{"formula": "(010) orthorhombic Sc₃P₂ surface", "sg": "Pnma", "case": "film 5.6 angstroms in thickness", "xc": "WC", "work function [eV]": 3.1}
{"formula": "(100) tetragonal Li₂CN₂ surface", "sg": "I4/mmm", "case": "film 5.5 angstroms in thickness", "xc": "PBE0@PBE", "calculated smallest direct gap [eV]": 5.139}
{"formula": "FeCo4", "case": "(0001) film, about 8 Å thick ({111} on the underlying cubic axes), with Ni for the outermost Co", "xc": "PBEsol+DMFT", "largest lasting moment of a d shell in the paramagnet [μB]": 2.028, "largest instantaneous moment of a d shell [μB]": 2.482}
{"formula": "FeCu3O6", "sg": "Cmmm", "xc": "vdW-DF-cx", "remark": "not the ground state", "density of states within about 0.4 eV of the Fermi level [states/eV per atom]": 0.606, "spin polarisation near the Fermi level [%]": 6.21, "largest spin moment on one atom [μB]": 2.970}
{"formula": "orthorhombic Cs₂MgPb", "sg": "Cmcm", "xc": "r²SCANh", "calculated widest gap near the Fermi level [eV]": 0.708, "calculated gap between filled and empty levels [eV]": 0.708}
{"formula": "(100) orthorhombic TiSi surface", "sg": "Cmmm", "case": "film 5.4 angstroms in thickness", "xc": "v2-sregTM", "density of states within about 0.2 eV of the Fermi level [states/eV per atom]": 0.855}
{"formula": "(311) cubic Cu₂O surface", "sg": "Pn3̄m", "case": "film 5.1 angstroms in thickness", "xc": "r²SCAN+D4", "ionization energy [eV]": 5.3, "experiment": "Cu2O (Pn-3m): ionisation energy = 5.4 eV"}
{"formula": "orthorhombic In₃Ga₃P₂Sb₄", "sg": "C222", "xc": "MACE-MPA-0+D3(BJ) (machine-learned potential)", "formation energy [eV per atom]": -0.1}
{"formula": "Co5Pd3", "sg": "I4/mmm", "case": "neutral Pd vacancy (next to 10 Co and 2 Pd), 32-atom cell, Pd-rich", "xc": "DFT (r2SCAN)", "formation energy [eV]": 1.6}
{"formula": "tetragonal MoPt₃Cu₂", "sg": "P4/mmm", "xc": "DFT (PBEsol)", "bulk modulus [GPa]": 244}
{"formula": "orthorhombic Cs₂KMoBr₃Cl₃", "sg": "Fmm2", "xc": "optPBE-vdW", "formation energy [eV per atom]": -1.7}
{"formula": "rhombohedral Cs₃Ag₃P₂", "sg": "R3̄m", "xc": "hybrid DFT (HSE06)", "lattice constant a [Å]": 6.462, "lattice constant c [Å]": 21.59, "density [g/cm³]": 5.004, "mean distance to the nearest neighbour [Å]": 2.933, "mean distance from P to its 3 nearest neighbours [Å]": 2.450}
{"formula": "monoclinic HfPtS₃Se", "sg": "Pm", "case": "two-dimensional structure, 2 layers thick", "xc": "HSE03", "calculated band gap [eV]": 1.2}
{"formula": "tetragonal YScIn₂N₄", "sg": "P4mm", "case": "point defect Sn_In (site 1 of 2), substituted fraction x = 1/8", "xc": "DFT (r2SCAN)", "lattice constant a [Å]": 3.343, "lattice constant c [Å]": 9.234, "mean distance from the doped site to its 6 nearest neighbours [Å]": 2.306, "change in volume per atom [%]": 0.080}
{"formula": "half-Heusler ErPdBi", "xc": "DFT (PBEsol)", "magnetic moment [μB per atom]": 0.9}
{"formula": "(110) tetragonal Ir₂CuZn surface", "sg": "P4mm", "case": "film 5.7 angstroms in thickness", "xc": "DFT (r2SCAN)", "density of states within about 0.2 eV of the Fermi level [states/eV per atom]": 0.848}
{"formula": "tetragonal TaWB", "sg": "P4/mbm", "xc": "r²SCAN+SOC", "remark": "doubtful: it includes the strain energy of another functional's geometry", "formation energy [eV per atom]": -0.5}
{"formula": "(110) B2 NpAs surface", "case": "film 14.6 angstroms in thickness", "xc": "MS-PBEl", "work function [eV]": 3.6}
{"formula": "(112̄0) trigonal LaCoPoO₆ surface", "sg": "P312", "case": "film 5.2 angstroms in thickness", "xc": "PBEsol+SOC", "electron affinity [eV]": 5.6}
{"formula": "(110) tetragonal NbIr₈ surface", "sg": "I4/mmm", "case": "film 17.4 angstroms in thickness", "xc": "hybrid DFT (HSE06)", "density of states within about 0.2 eV of the Fermi level [states/eV per atom]": 0.742}
{"formula": "rhombohedral CaIn₂SnO₆", "sg": "R3", "case": "neutral point defect Caᵢ, 30-atom supercell", "xc": "hybrid DFT (HSE06)", "calculated widest gap near the Fermi level [eV]": 1.544, "calculated gap between filled and empty levels [eV]": 0.938}
{"formula": "monoclinic IrRh₅Co₈", "sg": "C2", "xc": "DFT (r2SCAN)", "magnetic moment [μB per atom]": 1.5}
{"formula": "(112̄0) rhombohedral CoCu₅Sn₆ surface", "sg": "R3̄", "case": "film 7.0 angstroms in thickness", "xc": "DFT-LDA", "work function [eV]": 4.5}
{"formula": "tetragonal CrFe₂Pt₉", "sg": "P4/mmm", "xc": "DFT (r2SCAN)", "magnetic moment [μB per atom]": 1.1}